{"compound": "LiPt7", "space_group": "#225", "method": "PW91", "N(E) within ~0.4 eV of E_F [states/eV per atom]": 1.019}
{"compound": "ordered Si1.5Ge0.5C", "space_group": "#119", "method": "LDA", "N(E) within ~0.4 eV of E_F [states/eV per atom]": 0.199}
{"compound": "211 MAX phase vanadium aluminium carbide", "method": "LDA", "N(E) within ~0.4 eV of E_F [states/eV per atom]": 0.522}
{"compound": "YFe2Si2", "space_group": "I4/mmm", "system": "Pt substituting for Fe, 1 in 10", "method": "PBE", "N(E) within ~0.4 eV of E_F [states/eV per atom]": 0.723}
{"compound": "Se8TaTi3", "space_group": "#164", "system": "neutral selenium vacancy defect (site 2 of 4), 36-atom simulation cell", "method": "GFN1-xTB (tight binding)", "remark": "doubtful: it relaxed to a cell whose proportions differ from the given one's by over 8%", "N(E) within ~0.4 eV of E_F [states/eV per atom]": 1.025}
{"compound": "C4NbSi3", "space_group": "#156", "system": "substitutional vanadium impurity at the niobium site, 1/4 substitution", "method": "WC", "N(E) within ~0.4 eV of E_F [states/eV per atom]": 0.243, "spin polarization around the Fermi energy [%]": -0.13, "M_tot per cell [μB]": 0.485, "largest local spin magnetic moment μ_spin [μB]": 0.170}
{"compound": "Al3B8Mg", "space_group": "#47", "method": "r2SCAN", "N(E) within ~0.4 eV of E_F [states/eV per atom]": 0.094}
{"compound": "AsGa2N", "space_group": "#160", "system": "substitutional antimony impurity at the arsenic site, 1/7 substitution", "method": "r2SCAN", "N(E) within ~0.4 eV of E_F [states/eV per atom]": 0.126}
{"compound": "CaF2-type platinum dialuminide", "system": "neutral platinum vacancy defect, 48-atom simulation cell", "method": "rev-vdW-DF2", "N(E) within ~0.4 eV of E_F [states/eV per atom]": 0.377}
{"compound": "CGe3", "space_group": "#156", "method": "AM05", "N(E) within ~0.4 eV of E_F [states/eV per atom]": 0.148}
{"compound": "Ga2LiPd", "space_group": "#225", "method": "PBE", "N(E) within ~0.4 eV of E_F [states/eV per atom]": 0.248}
{"compound": "Co3NiSi8", "space_group": "#221", "system": "substitutional copper impurity at the nickel site, 1/4 substitution", "method": "LDA", "remark": "doubtful", "N(E) within ~0.4 eV of E_F [states/eV per atom]": 0.274}